{"compound": "Sc4CuC2Sb", "space_group": "P-6m2", "system": "Ge_Sb defect, 1 in 4", "method": "r²SCAN", "unit cell dimension a [Å]": 3.386, "lattice constant c [Å]": 13.48, "volume change per atom [%]": -0.908}
{"compound": "ScPt9Sn2", "space_group": "P4/mmm", "system": "In substituting for Sn, 1 in 4", "method": "r²SCAN", "unit cell dimension a [Å]": 4.005, "lattice constant c [Å]": 12.04, "mean dopant–neighbour distance over the 12 closest atoms [Å]": 2.844, "volume change per atom [%]": -0.138}
{"compound": "Sn3Ge3Se2Te4", "space_group": "P1", "method": "rVV10", "unit cell dimension a [Å]": 4.328, "b [Å]": 7.513, "lattice constant c [Å]": 11.94}
{"compound": "stannite CZTSe", "system": "In_Cu defect, 1 in 10", "method": "r²SCAN", "unit cell dimension a [Å]": 5.770, "lattice constant c [Å]": 11.46, "mean dopant–neighbour distance over the 4 closest atoms [Å]": 2.614, "volume change per atom [%]": 3.131}